First-principles data

Compound & Case & Theory & Remark & Result \\
\hline
F⁻-mediated scission, with NH₄⁺ present, of the Ge-Ge σ bond in GeH₂(OH)-GeH₃ in water (cluster model of germanium) & 3 further explicit waters, etchant at 1 mol/L, its parts already together, associative path & PBE0-D3(BJ)/SMD//B3LYP-D4 & this method missed its lab check; no saddle was found, so a constrained structure stands in for it & ΔG of TS1 for Ge-F bond formation at 25 °C with respect to the separate reactants 46.5 kJ/mol \\
WF₆ adsorption on fluorinated rutile-phase GeO₂(110) (5.6 F_t and 5.6 F_br per nm²) & coverage 0.93 per nm², intact & RPBE-D3//r2SCAN+rVV10 & not checked against measurements; depends on the slab's thickness & adsorption energy E_ads (negative = exothermic) -0.26 eV \\